Calculated properties

monoclinic C6H8Cl2N2Pd [P2/c] / HSE12s+SOC / electron band mass: 1.64 m_0